DFT results

compound  space group  system  functional  remark  result
Y3Mg3PtAu2  P-62m  -  r2SCAN  -  principal EFG component Vzz at the Pt site 4.56 ×10²¹ V/m²; asymmetry parameter of the electric field gradient at Pt 0.00; principal EFG component Vzz at the Au site 10.7 ×10²¹ V/m²; asymmetry parameter of the electric field gradient at Au 0.00; absolute value of the nuclear quadrupole coupling constant of gold 141 MHz; highest-frequency Au NQR line 70.5 MHz
Sr2V2O7  C2/m  for T = 300 K  r2SCAN  -  κL 2.9 W/(m K); κ_lat without phonon-isotope scattering 2.9 W/(m K); lattice thermal conductivity of a polycrystal with 100 nm grains 2.4 W/(m K); lattice thermal diffusivity αL 1.5 mm²/s; heat-capacity-weighted anharmonic phonon linewidth as a percentage of frequency 3.7
Ca2HfO4  Pbam  aluminum incorporated on the hafnium sublattice (Al_Hf), in the growth limit that most favours this defect  r2SCAN with HSE06 band edges  -  formation energy at the VBM for charge state 0 2.06 eV; formation energy at the VBM for charge state -1 3.26 eV
K3OI  Pm-3m  chlorine incorporated on the oxygen sublattice (Cl_O), in the growth limit that most favours this defect  r2SCAN+rVV10 with HSE06 band edges  further charges may be stable  formation energy at the VBM for charge state +1 -1.12 eV; formation energy at the VBM for charge state 0 1.18 eV
R-3m NaYS2(0001) on R-3 CrGeTe3(0001)  -  -  r2SCAN+rVV10 with HSE06 band edges  -  barrier height for holes going from NaYS2 to CrGeTe3 0.10 eV; barrier height for electrons going from CrGeTe3 to NaYS2 2.73 eV
HfZr2Au  P4mm  197Au Mössbauer spectrum  r2SCAN  -  quadrupole splitting ΔEQ of Au -2.22 mm/s; principal EFG component Vzz at the Au site -21.0 ×10²¹ V/m²; asymmetry parameter of the electric field gradient at Au 0.00
Ni3AuBi8  R-3  -  r2SCAN  -  principal EFG component Vzz at the Au site 7.92 ×10²¹ V/m²; asymmetry parameter of the electric field gradient at Au 0.00
C7H9AuCl2N  C2/m  -  r2SCAN+rVV10  -  asymmetry parameter of the electric field gradient at N 0.68
Ba2BiInO6  Fm-3m  -  HSE06+SOC  -  600 K thermoelectric power (TEP) without doping -507 μV/K; 900 K thermoelectric power (TEP) without doping -334 μV/K
Al2GeO4F2  Pnma  aluminum-on-germanium antisite (Al_Ge), in the growth limit that most favours this defect  r2SCAN with HSE06 band edges  further charges may be stable  defect formation energy at mid-gap 0.10 eV
CeAuPb  P63/mmc  -  r2SCAN  -  principal EFG component Vzz at the Au site 21.5 ×10²¹ V/m²; asymmetry parameter of the electric field gradient at Au 0.02; absolute value of the nuclear quadrupole coupling constant of gold 284 MHz; highest-frequency Au NQR line 142 MHz
ScCo4Al8  I4/mmm  -  r2SCAN  -  principal EFG component Vzz at the Sc site 1.10 ×10²¹ V/m²; asymmetry parameter of the electric field gradient at Sc 0.11; absolute value of the nuclear quadrupole coupling constant of scandium 5.86 MHz; highest-frequency Sc NQR line 1.26 MHz; principal EFG component Vzz at the Co site 5.27 ×10²¹ V/m²; asymmetry parameter of the electric field gradient at Co 0.74